Calculated properties

1. PuS2 (P4/nmm): DFT (r2SCAN) light transmittance τ_v of a 10 nm layer 53 %
2. Pm-3m TmMg(100) on Fd-3m MgAl2O4(100): r2SCAN+rVV10 interface dipole Δ -0.58 eV
3. Ni12PtGe3 (P4/mmm): r2SCAN + SOC MAE -1.0 meV per magnetic atom
4. MnCu4Au (Cmmm): DFT (r2SCAN) V_zz(Au) 2.65 ×10²¹ V/m², asymmetry parameter η of the Au EFG tensor 0.58
5. Gd4OsBr4 (C2/c): r2SCAN+rVV10 V_zz(Os) 13.5 ×10²¹ V/m², asymmetry parameter η of the Os EFG tensor 0.12, absolute value of the nuclear quadrupole coupling constant of osmium 281 MHz, highest-frequency Os NQR line 141 MHz
6. RbGdF4 (P4/mmm): r2SCAN + SOC orbital contribution to the Gd magnetic moment with spins oriented along the c axis 0.015 μ_B, Gd orbital magnetic moment (spin quantization axis along [110]) 0.015 μ_B
7. C20H16 (P-1): r2SCAN+rVV10 mean atoms-in-molecules (AIM) charge on C -0.03 e, mean atoms-in-molecules (AIM) charge on H 0.04 e
8. lanthanum-aluminum-oxygen glass (20 at.% La, 20 at.% Al and 60 at.% O), bismuth dopant on a lanthanum site (Bi_{La}): hybrid DFT (HSE06) (remark: this method failed its lab check; a learned potential made the glass) standard deviation over sites of the +1/0 transition level above the valence band edge 0.13 eV, standard deviation over sites of the 0/-1 transition level above the valence band edge 0.20 eV
9. TaS3 (P21/m): r2SCAN+rVV10 light transmittance τ_v of a 10 nm layer 48 %
10. (NS2)(AsF6) (C2/m): r2SCAN+rVV10 shifted to the HSE06 gap reciprocal dispersive power 7.3
11. LiNbO3-type ZnTiO3, cobalt dopant on a zinc site (Co_{Zn}), at the defect's most favorable μ limit: r2SCAN with HSE06 band edges (remark: further charges may be stable) formation energy (charge 0, Fermi level at VBM) 0.05 eV
12. ZrAuSn2 (P4/nmm), 197Au Mössbauer spectroscopy: DFT (r2SCAN) electric quadrupole splitting at the gold nucleus -0.24 mm/s, V_zz(Au) -2.27 ×10²¹ V/m², asymmetry parameter η of the Au EFG tensor 0.00
13. Pd5AuP2 (Immm), 197Au Mössbauer spectrum: DFT (r2SCAN) electric quadrupole splitting at the gold nucleus 1.35 mm/s, V_zz(Au) 12.7 ×10²¹ V/m², asymmetry parameter η of the Au EFG tensor 0.01
14. LuAl3C3 (P63/mmc): HSE06 + SOC undoped Seebeck coefficient at 300 K in the density-of-states scattering model 353 uV/K
15. Sc5Ir2Au2 (Cmce), 197Au Mössbauer spectroscopy: DFT (r2SCAN) electric quadrupole splitting at the gold nucleus -1.79 mm/s, V_zz(Au) -16.8 ×10²¹ V/m², asymmetry parameter η of the Au EFG tensor 0.20
16. Ca2Ir2In3 (C2/m): DFT (r2SCAN) V_zz(Ir) -20.7 ×10²¹ V/m², asymmetry parameter η of the Ir EFG tensor 0.74